First-principles data

TmCrO3 (thulium orthochromite) (No. 62) / r2SCAN+U (remark: 4f moments left out) / largest atomic magnetic moment 2.37 Bohr magnetons / saturation magnetization 0.00 T / energy gain of the FM state over the most stable alternative spin configuration -20 meV per magnetic atom; vs measured: ordered moment 2.58 μB (for Cr, 4.2 K)
L12 Pd3Sn(2 1 1) / DFT-LDA / E_surf 1.8 J m⁻²
MnP-type platinum silicide(0 1 1) / RPBE / DFT-RPBE CO adsorption energy -0.39 eV
stannite copper zinc germanium selenide (No. 121) / the study of doping limits (r2SCAN+rVV10, against HSE06's band edges) / n-type Fermi-level pinning position below the conduction band edge 0.36 eV / p-type Fermi level limit above Ev 0.03 eV / lower of the n-type and p-type doping limits 0.03 eV
27R-silicon carbide (No. 160) / r2SCAN meta-GGA / electronic dielectric permittivity εel (r2SCAN meta-GGA) 6.62; vs measured: SiC (α): electronic permittivity 6.7 (from n squared)
KSn3Te4 (Cmmm) / DFT (PBEsol) / formation enthalpy -0.4 eV atom⁻¹
ordered Mg0.75Zn0.25Te (No. 215) / a fit to the RPA's screening (on r2SCAN's bands) / range-separation parameter of the model dielectric function 1.11 Å⁻¹
RaRuO3 (No. 221) / r2SCAN meta-GGA / K0 163 GPa
Sr4GeN4 (P21/c) / HSE06 hybrid DFT / calculated direct gap Eg^dir 1.85 eV / bandgap calculated with spin–orbit coupling (SOC) 1.82 eV
SbTeSe(3 1 -3) (No. 12) / r2SCAN+rVV10 / E_surf 0.3 J m⁻²
α-MnMoO4-type chromium vanadate / r2SCAN+U+rVV10 / net magnetization 0.0 μB per atom
Ti2TcOs(1 1 1) (No. 225) / r2SCAN+rVV10 / E_surf 3.4 J m⁻²